DFT results

Calculations on FeBi$_{3}$Sr$_{2}$O$_{12}$ (P$\bar{1}$) with r2SCAN meta-GGA yield an energy of a vacancy of O in a face of 0.08 eV.